Simulation summary

CaNiBr6 (R-3, No. 148) by PBEsol+U => shear modulus (Hill average) 11.28 GPa, Young's modulus (Hill average) 30.97 GPa, elastic constant C11 56.17 GPa, elastic constant C12 30.27 GPa, elastic constant C13 32.36 GPa
GaBAs2 (P-4m2) by GW (G₀W₀@HSE06) => calculated band gap 1.41 eV
Ti2SnS3Se3 (P3m1), -0.5% uniaxial strain along [1-100] by r2SCAN+rVV10 => volume 22.0 Å³ per atom
FeMn2S4 (C2/m) by LDA => magnetic moment 0.24 μB per atom
BiGa2FeO6 (R3, No. 146) by LDA (remark: not the ground state) => magnetic moment 0.50 μB per atom
BeCd6S7 (R3, No. 146) by HSE06 => volume 23.5 Å³ per atom
In4Hf2WO12 (P1, No. 1) by r2SCAN => density 8.575 g/cm³, mean distance to the nearest neighbour 2.064 Å, lattice constant a 6.130 Å, lattice constant b 6.243 Å, lattice constant c 6.314 Å, mean distance from the W site to its 6 nearest neighbours 2.068 Å
YFe (P63/mmc, No. 194) by PBEsol => formation energy 0.04 eV per atom